Calculated properties

crystal; space group; case; method; result
Ca4Cu; P-1; neutral Ca vacancy defect (Vac_Ca) (10-fold site), 30-atom supercell; DFT (PBEsol); DOS within ~0.4 eV of E_F 0.995 states/eV per atom
tetragonal YSi2; -; -; rMS-RPBEl; DOS within ~0.4 eV of E_F 0.411 states/eV per atom
ZrS; P4/nmm; Fe substituting for Zr, 1 in 16; DFT (PBEsol); "DOS within ~0.4 eV of E_F 0.563 states/eV per atom; spin polarisation in the vicinity of the Fermi level -2.10 %; max. atomic spin moment m_s 0.907 μB"
V; Im-3m; Pt substituting for V, 6.25% Pt; r2SCAN+SOC; DOS within ~0.4 eV of E_F 1.312 states/eV per atom